Computed values

Compound, Symmetry, Method, Result
sodalite-type Ca4Al6O13, -, r²SCAN, orientationally averaged coefficient of linear thermal expansion α_L at room temperature from fully quasiharmonic r²SCAN calculations 1.6 ppm/°C; fraction of the positive contribution to thermal expansion canceled by modes with negative Grüneisen parameters at room temperature (r2SCAN) 63 %
spinel MgSc2S4, -, r²SCAN, orientationally averaged coefficient of linear thermal expansion α_L at room temperature from fully quasiharmonic r²SCAN calculations 7.7 ppm/°C; fraction of the positive contribution to thermal expansion canceled by modes with negative Grüneisen parameters at room temperature (r2SCAN) 10 %
calcite-type AlBO3, "R-3c, No. 167", r²SCAN, orientationally averaged coefficient of linear thermal expansion α_L at room temperature from fully quasiharmonic r²SCAN calculations 5.4 ppm/°C; fraction of the positive contribution to thermal expansion canceled by modes with negative Grüneisen parameters at room temperature (r2SCAN) 0.00 %; ratio of lattice thermal conductivity to coefficient of linear thermal expansion at room temperature (r2SCAN) 8.36 MW/m
spinel MgRh2O4, -, r²SCAN, orientationally averaged coefficient of linear thermal expansion α_L at room temperature from fully quasiharmonic r²SCAN calculations 4.6 ppm/°C; fraction of the positive contribution to thermal expansion canceled by modes with negative Grüneisen parameters at room temperature (r2SCAN) 7 %; ratio of lattice thermal conductivity to coefficient of linear thermal expansion at room temperature (r2SCAN) 12.30 MW/m
Na5Sr6Mg7, P-3m1, r²SCAN, orientationally averaged coefficient of linear thermal expansion α_L at room temperature from fully quasiharmonic r²SCAN calculations 30.7 ppm/°C; fraction of the positive contribution to thermal expansion canceled by modes with negative Grüneisen parameters at room temperature (r2SCAN) 0.00 %; r2SCAN adiabatic barocaloric coefficient dT/dp at room temperature 21.1 K/GPa
cubic Gd2Ge2O7, -, r²SCAN, orientationally averaged coefficient of linear thermal expansion α_L at room temperature from fully quasiharmonic r²SCAN calculations 7.6 ppm/°C; fraction of the positive contribution to thermal expansion canceled by modes with negative Grüneisen parameters at room temperature (r2SCAN) 0.00 %
orthorhombic Li2Ni5TiO8, "Immm, No. 71", r²SCAN, orientationally averaged coefficient of linear thermal expansion α_L at room temperature from fully quasiharmonic r²SCAN calculations 12.0 ppm/°C; fraction of the positive contribution to thermal expansion canceled by modes with negative Grüneisen parameters at room temperature (r2SCAN) 0.00 %
HfB2O5, P21/c, r²SCAN, orientationally averaged coefficient of linear thermal expansion α_L at room temperature from fully quasiharmonic r²SCAN calculations 4.5 ppm/°C; fraction of the positive contribution to thermal expansion canceled by modes with negative Grüneisen parameters at room temperature (r2SCAN) 0.00 %; ratio of lattice thermal conductivity to coefficient of linear thermal expansion at room temperature (r2SCAN) 3.00 MW/m
cubic Mg4B6O13, "I-43m, No. 217", r²SCAN, orientationally averaged coefficient of linear thermal expansion α_L at room temperature from fully quasiharmonic r²SCAN calculations 3.1 ppm/°C; fraction of the positive contribution to thermal expansion canceled by modes with negative Grüneisen parameters at room temperature (r2SCAN) 12 %; ratio of lattice thermal conductivity to coefficient of linear thermal expansion at room temperature (r2SCAN) 7.13 MW/m
2H-CuScO2, "P63/mmc, No. 194", r²SCAN, orientationally averaged coefficient of linear thermal expansion α_L at room temperature from fully quasiharmonic r²SCAN calculations 3.9 ppm/°C; fraction of the positive contribution to thermal expansion canceled by modes with negative Grüneisen parameters at room temperature (r2SCAN) 32 %; ratio of lattice thermal conductivity to coefficient of linear thermal expansion at room temperature (r2SCAN) 6.25 MW/m
delafossite CuGaO2, "R-3m, No. 166", r²SCAN, orientationally averaged coefficient of linear thermal expansion α_L at room temperature from fully quasiharmonic r²SCAN calculations 7.0 ppm/°C; fraction of the positive contribution to thermal expansion canceled by modes with negative Grüneisen parameters at room temperature (r2SCAN) 1 %; ratio of lattice thermal conductivity to coefficient of linear thermal expansion at room temperature (r2SCAN) 4.41 MW/m
cubic BaF2, Fm-3m, r²SCAN, orientationally averaged coefficient of linear thermal expansion α_L at room temperature from fully quasiharmonic r²SCAN calculations 19.9 ppm/°C; fraction of the positive contribution to thermal expansion canceled by modes with negative Grüneisen parameters at room temperature (r2SCAN) 0.00 %; r2SCAN mismatch in average coefficient of linear thermal expansion at room temperature against a target of 17 × 10⁻⁶/K 1.0 ppm/°C